DFT results

* C17H10N5O8S4 [P-1]: LDA (remark: doubtful: it includes the strain energy of another functional's geometry) E_form -0.27 eV per atom
* Mn6ZnSiN2 [P4/mmm]: PBEsol E_form -0.43 eV per atom
* Sc5HfCu4 [P4/mmm]: HSE06 E_form -0.20 eV per atom
* CaLaN [P4/nmm]: SevenNet-0 (machine-learned potential) (remark: doubtful: it relaxed to a cell whose proportions differ from the given one's by over 8%) E_form -0.74 eV per atom
* MnIrCoPb [F-43m]: PBEsol E_form 0.28 eV per atom
* Fe4CoNi3B4 [Amm2]: PBEsol E_form -0.33 eV per atom
* AlInS2 [R3m]: r2SCAN E_form -0.89 eV per atom
* BeMg3S2Se2 [R3m]: r2SCAN E_form -1.33 eV per atom
* C4MnNO5 [C2/c]: r²SCAN+D3(BJ) E_form -0.67 eV per atom
* ZrNiAgSi2 [I-4m2]: TM E_form -0.54 eV per atom
* full-Heusler ZrCo2Ga [Fm-3m]: r2SCAN E_form -0.44 eV per atom
* Rh4P4Se3S [R3]: SCAN E_form -0.76 eV per atom